compound & system & theory & remark & energy barrier to permeation per permeating atom measured from gas-phase H2 [eV] & diffusion activation energy E_D [eV] \\
\hline
one additional H atom incorporated in an amorphous Ru72B28 matrix & saddle point that sets the percolation threshold energy in one cell, nearby Ru at 1.69, 1.70 and 1.78 Å, not ZPE-corrected & RPBE on rescaled r2SCAN geometries & the same calculation in r2SCAN missed its lab check on diffusion barriers; for H in metallic glasses such barriers are mostly above the measured ones; a learned potential made the glass & 0.83 & 0.76 \\